DFT-LDA run on ordered Ta0.25Nb0.75As0.25Sb0.75 in No. 25 finished: DOS within ~0.2 eV of EF = 0.249 states/eV per atom